r²SCAN+U gives the (213) surface of Cu2CdO4 (space group I41/a) (remark: may be polar) a surface energy per unit area of 1.45 J m-2.